DFT results

Zr2RhIn (space group P4/mmm) / r2SCAN meta-GGA / field gradient Vzz (Zr): -1.05 ×10²¹ V/m² / field gradient's asymmetry (Zr): 0.00 / quadrupole coupling size (Zr): 4.47 MHz / highest NQR line (Zr): 1.34 MHz / field gradient Vzz (Rh): -2.09 ×10²¹ V/m² / field gradient's asymmetry (Rh): 0.00
uranium nickel phosphide (UNi2P2) (space group I4/mmm) / r2SCAN meta-GGA / field gradient Vzz (Ni): 1.74 ×10²¹ V/m² / field gradient's asymmetry (Ni): 0.18 / quadrupole coupling size (Ni): 6.83 MHz / highest NQR line (Ni): 3.43 MHz / field gradient Vzz (P): 6.62 ×10²¹ V/m² / field gradient's asymmetry (P): 0.08
lead lanthanum sulfide (PbLa2S4) (space group I-42d) / r2SCAN meta-GGA / field gradient Vzz (S): 2.93 ×10²¹ V/m² / field gradient's asymmetry (S): 0.76 / quadrupole coupling size (S): 4.92 MHz / highest NQR line (S): 2.68 MHz
intermetallic NbV2W (space group P4/mmm) / r2SCAN meta-GGA / field gradient Vzz (Nb): -3.37 ×10²¹ V/m² / field gradient's asymmetry (Nb): 0.00 / quadrupole coupling size (Nb): 26.1 MHz / highest NQR line (Nb): 4.35 MHz / field gradient Vzz (V): 0.58 ×10²¹ V/m² / field gradient's asymmetry (V): 0.00
intermetallic HfCuGaAl (space group Pmmm) / r2SCAN meta-GGA / field gradient Vzz (Hf): 5.64 ×10²¹ V/m² / field gradient's asymmetry (Hf): 0.59 / quadrupole coupling size (Hf): 460 MHz / highest NQR line (Hf): 94.9 MHz / field gradient Vzz (Cu): 2.93 ×10²¹ V/m² / field gradient's asymmetry (Cu): 0.34
Zr10GeBi6 (space group P-31m) / r2SCAN meta-GGA / field gradient Vzz (Ge): -2.52 ×10²¹ V/m² / field gradient's asymmetry (Ge): 0.00 / quadrupole coupling size (Ge): 11.9 MHz / highest NQR line (Ge): 1.99 MHz / field gradient Vzz (Bi): -18.6 ×10²¹ V/m² / field gradient's asymmetry (Bi): 1
NiAmAtO6 (space group P312) / r²SCAN+U / field gradient Vzz (Ni): 0.00 ×10²¹ V/m² / field gradient Vzz (At): -3.46 ×10²¹ V/m² / field gradient's asymmetry (At): 0.00 / field gradient Vzz (O): -8.28 ×10²¹ V/m² / field gradient's asymmetry (O): 0.75 / quadrupole coupling size (O): 5.13 MHz
intermetallic TiNiAg (space group I4mm) / r2SCAN meta-GGA / field gradient Vzz (Ti): 2.37 ×10²¹ V/m² / field gradient's asymmetry (Ti): 0.00 / quadrupole coupling size (Ti): 14.2 MHz / highest NQR line (Ti): 3.04 MHz / field gradient Vzz (Ni): -2.86 ×10²¹ V/m² / field gradient's asymmetry (Ni): 0.00
intermetallic Ta2FeNi9 (space group P4/mmm) / r2SCAN meta-GGA / field gradient Vzz (Ta): 1.06 ×10²¹ V/m² / field gradient's asymmetry (Ta): 0.00 / quadrupole coupling size (Ta): 81.2 MHz / highest NQR line (Ta): 17.4 MHz / field gradient Vzz (Fe): 1.10 ×10²¹ V/m² / field gradient's asymmetry (Fe): 0.00
Zr2IrAs (space group P21/m) / r2SCAN meta-GGA / field gradient Vzz (As): -3.08 ×10²¹ V/m² / field gradient's asymmetry (As): 0.23 / quadrupole coupling size (As): 23.2 MHz / highest NQR line (As): 11.7 MHz
intermetallic SrRhSn5 (space group P4/mmm) / r2SCAN meta-GGA / field gradient Vzz (Sr): 2.39 ×10²¹ V/m² / field gradient's asymmetry (Sr): 0.00 / quadrupole coupling size (Sr): 17.6 MHz / highest NQR line (Sr): 2.94 MHz / field gradient Vzz (Rh): 1.54 ×10²¹ V/m² / field gradient's asymmetry (Rh): 0.00
AuSc4GeC2 (space group P-6m2) / r2SCAN meta-GGA / field gradient Vzz (Ge): -25.7 ×10²¹ V/m² / field gradient's asymmetry (Ge): 0.00 / quadrupole coupling size (Ge): 122 MHz / highest NQR line (Ge): 20.3 MHz / field gradient Vzz (C): 0.60 ×10²¹ V/m² / field gradient's asymmetry (C): 0.00